First-principles data

Task: estimate the r2SCAN+rVV10 on r2SCAN geometries result for an extra Cu atom in amorphous TiSi2O6 (mean over cells' lowest sites) (remark: not checked against measurements; a learned potential made the glass).
Answer: E(+2/+1) - E_VBM 0.74 eV

Q: What does DD-RSH-CAM give for a Cu-on-Be substitution in bromellite (BeO) (remark: less sure for a partly filled d or f shell; the host's gap may be too wide; this method missed its lab check)?
A: The E(+1/0) - E_VBM is 1.87 eV, the E_CBM - E(+1/0) is 9.80 eV, the E(0/-1) - E_VBM is 6.60 eV, the E_CBM - E(0/-1) is 5.07 eV, the E(-1/-3) - E_VBM is 10.90 eV and the E_CBM - E(-1/-3) is 0.77 eV.

Q: What does DD-r2SCAN give for an interstitial Pt atom in α-quartz SiO2 (most favourable atomic arrangement for each defect charge) (remark: not checked against measurements)?
A: The E(+2/+1) - E_VBM is 3.41 eV, the pressure coefficient of the (+2/+1) charge transition level with respect to the valence band edge is 37 meV/GPa and the pressure derivative of the (+2/+1) level depth below the conduction-band minimum is 92 meV/GPa.

Q: What does G0W0 from r2SCAN + r2SCAN relaxation energies give for a substitutional S atom in diamond (C) (remark: the host's gap may be too narrow; not converged with the cell's size; not checked against measurements)?
A: The E(+1/0) - E_VBM is 3.90 eV and the E(0/-1) - E_VBM is 5.43 eV.

Task: estimate the r2SCAN with HSE06 band edges result for interstitial N in 4H-SiC (P63mc) (remark: a lower state may be missing; the host's gap may be too narrow).
Answer: E(+1/0) - E_VBM 1.00 eV, E_CBM - E(+1/0) 2.14 eV, E(0/-1) - E_VBM 2.24 eV and E_CBM - E(0/-1) 0.90 eV

Q: What does DD-RSH-CAM give for a Sb-on-Mo substitution in molybdenite (MoS2) (P63/mmc) (remark: a less sure level; this method missed its lab check)?
A: The E(0/-1) - E_VBM is 0.25 eV and the E_CBM - E(0/-1) is 1.22 eV.

Q: What does HSEsol give for Al on Zn's site next to a vacancy of Zn in wurtzite ZnO (P63mc) (in its lowest form at each charge) (remark: its two charges lie on unlike sites or axes; not checked against measurements)?
A: The E(+1/0) - E_VBM is 0.32 eV, the pressure coefficient of the (+1/0) charge transition level with respect to the valence band edge is -15 meV/GPa and the pressure derivative of the (+1/0) level depth below the conduction-band minimum is 29 meV/GPa.

Q: What does HSE06 give for a Mg-on-Ga substitution in β-Ga2O3 (C2/m) (Ga site surrounded by 6 O atoms averaging 2.00 Å away, m_tot(q = +1) = 2 μB, m_tot(q = 0) = 1 μB, q = 0 not in its ground-state configuration)?
A: The E(+1/0) - E_VBM is 0.43 eV and the E_CBM - E(+1/0) is 3.77 eV.

Task: estimate the DD-r2SCAN result for B on Mg's site next to a vacancy of Mg in MgO (Fm-3m) (in its lowest form at each charge) (remark: not checked against measurements).
Answer: E(+1/0) - E_VBM 1.22 eV, pressure coefficient of the (+1/0) charge transition level with respect to the valence band edge -21 meV/GPa and pressure derivative of the (+1/0) level depth below the conduction-band minimum 86 meV/GPa

Q: What does r2SCAN with HSE06 band edges give for vanadium (V, which isn't a vacancy) on Y's site in cubic Y2O3 (Ia-3) (on the 24d site with 6 O neighbours at a mean 2.28 Å) (remark: less sure for a partly filled d or f shell; the host's gap may be too narrow; this method missed its lab check)?
A: The E(+2/+1) - E_VBM is 2.27 eV, the E_CBM - E(+2/+1) is 3.39 eV, the E(+1/0) - E_VBM is 2.93 eV, the E_CBM - E(+1/0) is 2.72 eV, the E(0/-1) - E_VBM is 4.39 eV and the E_CBM - E(0/-1) is 1.27 eV.

Task: estimate the rev-vdW-DF2 result for manganese atom replacing molybdenum in a free-standing 2H-MoTe2 monolayer (remark: its spin or shape changed in this method; such values missed their lab check).
Answer: E(-1/-2) - E_VBM 1.65 eV, E_CBM - E(-1/-2) -0.54 eV and (-1/-2) charge transition level relative to the vacuum level -3.43 eV

Task: estimate the HSE06 result for a lone S adatom on free-standing phosphorene-like (puckered) monolayer GeS (remark: a charge is only barely stable; such values missed their lab check).
Answer: E(+1/0) - E_VBM 0.07 eV, E_CBM - E(+1/0) 2.38 eV and (+1/0) charge transition level relative to the vacuum level -5.52 eV

Task: estimate the DD-RSH-CAM result for a Ru-on-In substitution in zincblende InAs (F-43m) (remark: spin-orbit coupling matters here, and is left out; less sure for a partly filled d or f shell; a lower state may be missing; this method missed its lab check).
Answer: E(+1/0) - E_VBM 0.50 eV and E_CBM - E(+1/0) 0.03 eV

Task: estimate the DD-RSH-CAM result for a Cl-on-As substitution in B3 AlAs.
Answer: E(+2/0) - E_VBM 1.52 eV and E_CBM - E(+2/0) 0.71 eV

Q: What does dielectric-dependent range-separated hybrid r2SCAN give for substrate-free 1L 2H-MoSe2 with one W adatom (remark: the same atoms are lower as another defect; such values missed their lab check)?
A: The E(0/-1) - E_VBM is 1.78 eV, the E_CBM - E(0/-1) is 0.65 eV and the (0/-1) charge transition level relative to the vacuum level is -4.20 eV.

Task: estimate the r2SCAN+rVV10 result for vanadium on W's site beside C on S's site in free-standing monolayer 2H-WS2 (remark: such values missed their lab check).
Answer: E(-1/-2) - E_VBM 2.42 eV, E_CBM - E(-1/-2) -0.45 eV and (-1/-2) charge transition level relative to the vacuum level -3.53 eV

Task: estimate the DD-r2SCAN result for an interstitial Co atom in zincblende SiGe (F-43m) (ordered-alloy cell, N↑ − N↓ equivalent to 2 μB with defect charge +1 and 3 μB with defect charge 0).
Answer: E(+1/0) - E_VBM 0.93 eV and E_CBM - E(+1/0) 0.17 eV

Q: What does r2SCAN+rVV10 + SOC give for substrate-free 1L-BiOCl with one adsorbed O atom (remark: the same atoms are lower as another defect; a charge between them is left out, and may be lower; such values missed their lab check)?
A: The E(+2/0) - E_VBM is 0.61 eV, the E_CBM - E(+2/0) is 2.24 eV and the (+2/0) charge transition level relative to the vacuum level is -7.13 eV.

Task: estimate the r2SCAN with HSE06 band edges result for an interstitial Cl atom in rhombohedral AlF3 (remark: a lower state may be missing; the host's gap may be too narrow).
Answer: E(+1/0) - E_VBM 3.22 eV and E_CBM - E(+1/0) 7.29 eV

Task: estimate the rev-vdW-DF2 result for germanium atom replacing tungsten in a free-standing 2H-WSe2 monolayer (remark: such values missed their lab check).
Answer: E(+1/0) - E_VBM -0.04 eV, E_CBM - E(+1/0) 1.64 eV, (+1/0) charge transition level relative to the vacuum level -5.35 eV, E(0/-1) - E_VBM 0.82 eV, E_CBM - E(0/-1) 0.78 eV and (0/-1) charge transition level relative to the vacuum level -4.49 eV

Q: What does r2SCAN with HSE06 band edges give for C on Pb's site in Pb2ZrTiO6 (R3m) (on the 3a site with 9 O neighbours at a mean 2.77 Å) (remark: a charge may not be stable; the host's gap is unsure)?
A: The E(+2/0) - E_VBM is 2.78 eV and the E_CBM - E(+2/0) is 1.10 eV.

Q: What does HSE06 give for interstitial S inside the layer in free-standing monolayer MoSSe (Janus 2H) (remark: the same atoms are lower as another defect; such values missed their lab check)?
A: The E(0/-1) - E_VBM is 2.21 eV, the E_CBM - E(0/-1) is -0.10 eV and the (0/-1) charge transition level relative to the vacuum level is -3.86 eV.

Q: What does r2SCAN+rVV10 give for In-substitutional Mg in freestanding ML InSe (remark: such values missed their lab check)?
A: The E(+1/0) - E_VBM is 0.29 eV, the E_CBM - E(+1/0) is 1.78 eV, the (+1/0) charge transition level relative to the vacuum level is -5.98 eV, the E(0/-1) - E_VBM is 0.91 eV, the E_CBM - E(0/-1) is 1.16 eV and the (0/-1) charge transition level relative to the vacuum level is -5.36 eV.

Q: What does DD-r2SCAN give for a Fe-on-B substitution in cubic BN (most favourable atomic arrangement for each defect charge) (remark: not checked against measurements)?
A: The E(+1/0) - E_VBM is 1.45 eV, the pressure coefficient of the (+1/0) charge transition level with respect to the valence band edge is 17 meV/GPa and the pressure derivative of the (+1/0) level depth below the conduction-band minimum is -14 meV/GPa.

Task: estimate the rev-vdW-DF2 result for S-substitutional Ga in freestanding ML GaS (remark: such values missed their lab check).
Answer: E(0/-1) - E_VBM 1.36 eV, E_CBM - E(0/-1) 1.07 eV, (0/-1) charge transition level relative to the vacuum level -5.09 eV, E(-1/-2) - E_VBM 3.21 eV, E_CBM - E(-1/-2) -0.78 eV and (-1/-2) charge transition level relative to the vacuum level -3.24 eV

Q: What does r2SCAN+rVV10 + SOC give for Pt vacancy in freestanding monolayer 1T-PtSe2 (remark: depends on the cell's size; such values missed their lab check)?
A: The E(+1/0) - E_VBM is 0.02 eV, the E_CBM - E(+1/0) is 1.37 eV and the (+1/0) charge transition level relative to the vacuum level is -5.73 eV.

Task: estimate the r2SCAN with HSE06 band edges result for Ge on As's site in CuAu-ordered GaAlAs2 (P-4m2) (an ordered alloy) (remark: may be too deep; only probably shallow; this method missed its lab check).
Answer: E(0/-1) - E_VBM 0.15 eV and E_CBM - E(0/-1) 1.69 eV

Q: What does r2SCAN with HSE06 band edges give for P on O's site in HfO2 (Pca21) (on the 4a site with 3 Hf + 1 O neighbours at a mean 2.21 Å) (remark: a charge may not be stable; the host's gap may be too narrow; this method missed its lab check)?
A: The E(+1/0) - E_VBM is 3.19 eV, the E_CBM - E(+1/0) is 2.89 eV, the E(0/-1) - E_VBM is 3.27 eV and the E_CBM - E(0/-1) is 2.82 eV.

Task: estimate the r2SCAN with HSE06 band edges + a hydrogenic model with r2SCAN's band mass result for a La-on-Ba substitution in tetragonal TiBaO3 (P4mm) (remark: the perfect host is probably unstable at 0 K; less sure for a partly filled d or f shell; the host's gap is unsure; this method missed its lab check).
Answer: E(+1/0) - E_VBM 3.31 eV and E_CBM - E(+1/0) 0.00 eV

Task: estimate the HSE06 result for an interstitial Cr atom in zincblende BP (remark: a lower state may be missing; less sure for a partly filled d or f shell; a charge may not be stable; this method missed its lab check).
Answer: E(+2/+1) - E_VBM 0.09 eV and E_CBM - E(+2/+1) 1.87 eV

Q: What does HSE06 give for a Cd-on-Si substitution in sinoite (Si2ON2) (remark: the host's gap may be too narrow)?
A: The E(0/-1) - E_VBM is 1.28 eV, the E_CBM - E(0/-1) is 5.32 eV, the E(-1/-2) - E_VBM is 1.94 eV, the E_CBM - E(-1/-2) is 4.65 eV, the E(-2/-4) - E_VBM is 6.09 eV and the E_CBM - E(-2/-4) is 0.51 eV.

Task: estimate the G0W0 from r2SCAN + r2SCAN+rVV10 relaxation energies result for a Sb-on-Cd substitution in wurtzite CdS (P63mc) (remark: not converged with the cell's size; not checked against measurements).
Answer: E(+2/+1) - E_VBM 0.54 eV